First-principles data

[DFT (r2SCAN)] zircon-type ZrSiO₄, Al–F complex (Al_Si–F_O), lowest-energy configuration for each charge state (remark: not checked against measurements): Ω_rel for q = -1 with EF at the valence-band maximum = 9.0 Å3, relaxation volume for q = -1, EF at the CBM = 4.5 Å3
[DFT (r2SCAN)] gallium(III) nitride, Mn–vacancy complex (Mn_Ga–V_N), lowest-energy configuration for each charge state (remark: not checked against measurements): Ω_rel for q = +1 with EF at the valence-band maximum = -1.1 Å3, relaxation volume for q = +1, EF at the CBM = 4.7 Å3, change in formation energy per unit tensile biaxial strain in the (001) plane for charge state +1 with the Fermi level at the valence band maximum = -79 meV/%, minimum ∂E_form/∂ε over orientations, uniaxial tension along [100] with lateral relaxation, charge state +1, Fermi level at Ev = -35 meV/%, max ∂E_form/∂ε for [100] uniaxial stress, tension positive, maximum taken over orientations, charge state q = +1, εF = VBM = -23 meV/%